At the hybrid DFT (HSE06) level, Pb2Sn4Se5Te in P3m1 (remark: doubtful: it includes the strain energy of another functional's geometry) shows a heat of formation of -0.44 eV per atom.
According to EAM (force field), PtCu2 in C2/m (at 16 GPa) has an average volume per atom of 11.2 Å^3/atom.
According to DFT (r2SCAN), orthorhombic antiperovskite OSiSr3 (under biaxial strain of +1.2% in the (001) plane) has a largest Si–ligand distance in the first coordination shell of 3.561 Å and an ε⊥ (normal to the (001) plane) of -0.756 %.
At the DFT (r2SCAN) level, Ga2N8Sc3Y3 in R3m shows an orientationally averaged effective hole mass (harmonic average) of 0.615 m0.
At the DFT (PBEsol) level, Hf2MoWO10 in Pm (+0.5% biaxial strain in the (001) plane) shows an average volume per atom of 12.8 Å^3/atom.
According to DFT (r2SCAN), HfLa2O6Sr in R-3 has an average volume per atom of 15.8 Å^3/atom.
According to MACE-MPA-0+D3(BJ) (machine-learned potential), LiCd2GaSe4 in I-42m has a heat of formation of -0.76 eV per atom.
At the MS2 level, H8N2ClF in F-43m (at 7.5 GPa) shows a CBM effective mass of 0.44 m0.
According to MACE-MPA-0 (machine-learned potential), ordered TiCo2In0.5Al0.5 in P4/mmm (remark: without LO-TO splitting) has a maximum zone-center phonon frequency (no LO-TO splitting) of 356 cm^-1.
According to DFT (PBEsol), a 2D sheet of Bi2Ge2Se5 has a CBM effective mass of 0.11 m0.
According to DFT (LDA), Bi2CdGa in Fm-3m has an average volume per atom of 25.2 Å^3/atom.
According to PBE0, HfO4Si in P-4m2 has a calculated smallest direct gap of 4.949 eV.